Simulation summary

At the LAK on r²SCAN geometries level, a Zn atom (neighbours O at 1.97, 2.02 and 2.04 Å; H at 1.70 Å; nearest metal Zn at 2.99 Å; 1.7 Å from the defect) at two interstitial H from a split H2 (charge 0; as one H on metal and a hydroxyl; the metals nearest to either H are Zn at 1.7 Å, Zn at 1.8 Å, Zn at 2.2 Å, In at 2.6 Å and In at 2.8 Å) in a-InGaZnO (In:Ga:Zn = 2:1:3) (remark: such values missed their lab check; a learned potential made the glass) shows a quadrupole coupling C_Q of ⁶⁷Zn of -8.3 MHz and a field-gradient asymmetry η of 0.69.